Computed values

| Formula | System | Theory | Remark | Result |
|---|---|---|---|---|
| I loss from adsorbed SiH2I2 to give SiH2I* and I* on the Ni/Si termination of NiSi(111) after preadsorption of 6.9 Cl atoms nm⁻² | supercell area of 1.16 nm² | optB88-vdW//rev-vdW-DF2 | the same calculation in rev-vdW-DF2 missed its lab check on clean surfaces' barriers; the barrier may be too low, as DFT didn't follow the whole path | reverse barrier referenced to the products adsorbed separately 1.57 eV; energy of the activated complex relative to the reactant in the gas phase 0.79 eV |
| the reaction HCOOH* → COOH* + H* on Ir(211) precovered with 9.1 CO per nm² | 1.09 nm² cell | RPBE//rev-vdW-DF2 | - | reverse barrier referenced to the products adsorbed separately 1.08 eV |
| HCOOH* → HCO* + OH* on CH3/Ru(0001) (CH3 precoverage = 5.9 nm⁻²) | supercell area of 1.02 nm² | rev-vdW-DF2 | this method missed its lab check on clean surfaces' barriers; an adsorbed state may be short-lived | reverse barrier referenced to the products adsorbed separately 0.69 eV |
| reaction Si3H8* → SiH3SiH2* + SiH3* on Ru/Si-terminated CsCl-type RuSi(110) precovered with 6.2 CO per nm² | supercell area of 0.97 nm² | optB88-vdW//rev-vdW-DF2 | the same calculation in rev-vdW-DF2 missed its lab check on clean surfaces' barriers; the barrier may be too high, as the path starts above the reactants' lowest state; the saddle has no imaginary mode on a rigid slab; the surface itself rearranges | reverse barrier referenced to the products adsorbed separately 2.03 eV; energy of the activated complex relative to the reactant in the gas phase -0.10 eV |
| MoOCl3* → MoOCl2* + Cl* on Si-terminated Mo3Si(110) with 17.7 Si/nm² preadsorbed | supercell area of 1.35 nm² | optB88-vdW//rev-vdW-DF2 | the same calculation in rev-vdW-DF2 missed its lab check on clean surfaces' barriers; the surface itself rearranges; the layer rearranges into a higher form than its reference, and a lower one may exist; the search may have missed a lower arrangement of the layer; only an estimate, as no saddle converged | reverse barrier referenced to the products adsorbed separately 0.39 eV; energy of the activated complex relative to the reactant in the gas phase -2.80 eV; change in transition-state energy from the clean surface, with both energies relative to the gas 0.26 eV |
| reaction SiH4* → SiH3* + H* on Si-terminated tetragonal MoSi2(112) precovered with 3.6 (Cp) per nm² | supercell area of 1.65 nm² | RPBE//rev-vdW-DF2 | the layer rearranges into a higher form than its reference, and a lower one may exist; the barrier may be too high, as the path starts above the reactants' lowest state; the search may have missed a lower arrangement of the layer | reverse barrier referenced to the products adsorbed separately 1.21 eV |
| the reaction SiH2I2* → SiH2I* + I* on Si-terminated TaSi2(10-12) precovered with 7.9 CH3 per nm² | 1.53 nm² cell | r²SCAN+rVV10//rev-vdW-DF2 | the same calculation in rev-vdW-DF2 missed its lab check on clean surfaces' barriers; the surface itself rearranges; an adsorbed state may be short-lived; the layer rearranges into a higher form than its reference, and a lower one may exist; the layer has a lower arrangement that the search missed; a lower path, on which other bonds change too, may exist; the barrier may be too low, as DFT didn't follow the whole path | reverse barrier referenced to the products adsorbed separately 2.84 eV |
| CH3CH2OH(ads) → CH2CH2OH(ads) + H(ads) on Mo(110) at an O precoverage of 10.7 nm⁻² | supercell area of 1.12 nm² | rev-vdW-DF2 | this method missed its lab check on clean surfaces' barriers; the layer rearranges into a lower form than its reference; the layer has a lower arrangement that the search missed; the layer rearranges into a higher form than its reference, and a lower one may exist | reverse barrier referenced to the products adsorbed separately 0.97 eV |
| reaction HCl* → Cl* + H* on Al-terminated RuAl(100) precovered with 5.6 Cl per nm² | supercell area of 1.07 nm² | r²SCAN+rVV10//rev-vdW-DF2 | the same calculation in rev-vdW-DF2 missed its lab check on clean surfaces' barriers; the search may have missed a lower arrangement of the layer | reverse barrier referenced to the products adsorbed separately 1.54 eV |
| the reaction SiHCl3* → SiHCl2* + Cl* on Si-terminated CoSi2(111) precovered with 5.4 Co per nm² | 1.12 nm² cell | r²SCAN+rVV10//rev-vdW-DF2 | the same calculation in rev-vdW-DF2 missed its lab check on clean surfaces' barriers; may include the slab's own magnetism; the program warned about an electronic state; DFT didn't follow the whole path | reverse barrier referenced to the products adsorbed separately 2.06 eV; energy of the activated complex relative to the reactant in the gas phase -0.63 eV |
| Si3H8* → SiH3SiH2SiH2* + H* on the Ni-terminated (100) surface of δ-Ni2Si (b < a < c setting) with 2.9 PF3/nm² preadsorbed | supercell area of 1.05 nm² | r²SCAN+rVV10//rev-vdW-DF2 | the same calculation in rev-vdW-DF2 missed its lab check on clean surfaces' barriers; the layer rearranges into a higher form than its reference, and a lower one may exist; an adsorbate has partly split | reverse barrier referenced to the products adsorbed separately 0.39 eV |
| the reaction Si3H8* → SiH3SiH2SiH2* + H* on Co/Si-terminated CoSi(100) precovered with 3.2 Me-amd per nm² | 1.56 nm² cell, Me-amd: N,N'-dimethylacetamidinate | RPBE//rev-vdW-DF2 | the layer rearranges into a lower form than its reference; the layer has a lower arrangement that the search missed | reverse barrier referenced to the products adsorbed separately 0.76 eV |